Formula	System	Method	Remark	Base-10 logarithm of the unimolecular rate constant from the adsorbed state in s⁻¹ at 250 °C
amorphous SiO2 with 4.1×10¹⁴ OH/cm²	reaction O-H* + Zr(NMe2)4 → O-Zr(NMe2)3* + HNMe2 (Zr(NMe2)4 = tetrakis(dimethylamido)zirconium) at a full inhibitor layer of acetic acid (bound by AcOH + OH* → C2H3O2* + H2O; 3.4 per nm²), 1.45 nm² cell, gas at 10 Pa	transition-state theory on rev-vdW-DF2//r2SCAN+rVV10	not checked against measurements; from a constrained structure, not a true saddle; one patch of a glass that a learned potential made; the slab has a lower form; with estimated vibrations	2.6
amorphous TiO2 with 4.1×10¹⁴ OH/cm²	reaction Ru(tmm)(CO)3 → Ru(tmm)(CO)2* + CO (Ru(tmm)(CO)3 = tricarbonyl(trimethylenemethane)ruthenium), 1.46 nm² cell, gas at 10 Pa	transition-state theory on HSE06-D3(BJ)//r2SCAN+rVV10	r2SCAN+rVV10 missed its lab check on sticking probabilities; a lower path may exist; one patch of a glass that a learned potential made; with estimated vibrations	-4.9
clean ruthenium (0001) surface	reaction Hf(NEtMe)4 → Hf(NEtMe)3* + NEtMe* (Hf(NEtMe)4 = tetrakis(ethylmethylamido)hafnium) at a full inhibitor layer of bis(dimethylamino)dimethylsilane (bound by SiMe2(NMe2)2 → SiC6H17N2* + ½ H2; 1.9 per nm²), 1.57 nm² cell, gas at 10 Pa	transition-state theory on rev-vdW-DF2//r2SCAN+rVV10	not checked against measurements; an unconfirmed saddle; the inhibitors move aside, over an unknown barrier; with estimated vibrations	-20.8
clean copper (111) surface	reaction RuO4 → RuO3* + O* at a full inhibitor layer of methanethiol (bound by MeSH → CH3S* + ½ H2; 6.1 per nm²), 1.48 nm² cell, gas at 10 Pa	transition-state theory on rev-vdW-DF2//r2SCAN+rVV10	not checked against measurements; the adsorbed precursor is ionized, so this holds only at about one per cell; with estimated vibrations	9.1
amorphous Al2O3 with 7.2×10¹⁴ OH/cm²	reaction O-H* + Ru(tmm)(CO)3 → O-Ru(CO)3(tmm·H)* (Ru(tmm)(CO)3 = tricarbonyl(trimethylenemethane)ruthenium) at a full inhibitor layer of acetic acid (bound by AcOH + OH* → C2H3O2* + H2O; 5.4 per nm²), 1.11 nm² cell, gas at 10 Pa	transition-state theory on rev-vdW-DF2//r2SCAN+rVV10	not checked against measurements; a surface atom is drawn up, over an unknown barrier; from a constrained structure, not a true saddle; one patch of a glass that a learned potential made; the reference layer relaxed to a lower form; the slab has a lower form; with estimated vibrations	-25.3
amorphous HfO2 with 6.7×10¹⁴ OH/cm²	reaction O-H* + Hf(MeCp)2Me(OMe) → O-Hf(MeCp)2Me* + MeOH (Hf(MeCp)2Me(OMe) = methoxo(methyl)bis(methylcyclopentadienyl)hafnium) at a full inhibitor layer of acetylacetone (enol) (bound by Hacac + OH* → C5H7O2* + H2O; 3.3 per nm²), less one molecule per cell,, 1.19 nm² cell, gas at 10 Pa	transition-state theory on ωB97M-V//r2SCAN+rVV10	not checked against measurements; a spectator ligand has slipped on or left its metal; one patch of a glass that a learned potential made; with estimated vibrations	-12.0
bare W(110)	reaction HfCp(NMe2)3 → Hf(C5H5)(NMe2)2* + NMe2* (HfCp(NMe2)3 = (cyclopentadienyl)tris(dimethylamido)hafnium) at a full inhibitor layer of methanethiol (bound by MeSH → CH3S* + ½ H2; 8.1 per nm²), 1.48 nm² cell, gas at 10 Pa	transition-state theory on rev-vdW-DF2//r2SCAN+rVV10	not checked against measurements; a surface atom is drawn up, over an unknown barrier; from a constrained structure, not a true saddle; with estimated vibrations	-46.3
a-Si3N4 with an areal density of 4.3 per nm² for NH2 and 4.3 per nm² for NH	reaction N-H* + Mo(NMe2)4 → N-Mo(NMe2)3* + HNMe2 (Mo(NMe2)4 = tetrakis(dimethylamido)molybdenum) at a full inhibitor layer of acetylacetone (enol) (bound by Hacac + NH2* → C5H7O2* + NH3; 3.4 per nm²), 1.16 nm² cell, gas at 10 Pa	transition-state theory on HSE06-D3(BJ)//r2SCAN+rVV10	not checked against measurements; from a constrained structure, not a true saddle; its edge-sharing tetrahedra may be unusually reactive; its electronic state is in doubt; one patch of a glass that a learned potential made; the slab has a lower form; with estimated vibrations	-59.5
bare (100) face of TiN	reaction [C6H6N]* + RuCp2 → C5H5* + [C6H6N]Ru(C5H5) (RuCp2 = bis(cyclopentadienyl)ruthenium) at a full inhibitor layer of aniline (bound by aniline → C6H6N* + ½ H2; 4.5 per nm²), less one molecule per cell,, 1.78 nm² cell, gas at 10 Pa	transition-state theory on optB88-vdW//r2SCAN+rVV10	not checked against measurements; from a constrained structure, not a true saddle; with estimated vibrations	-35.1
clean molybdenum (110) surface	reaction HfCp(OMe)3 → Hf(C5H5)(OMe)2* + OMe* (HfCp(OMe)3 = (cyclopentadienyl)trimethoxohafnium), 1.12 nm² cell, gas at 10 Pa	transition-state theory on optB88-vdW//r2SCAN+rVV10	r2SCAN+rVV10 missed its lab check on sticking probabilities; with estimated vibrations	8.6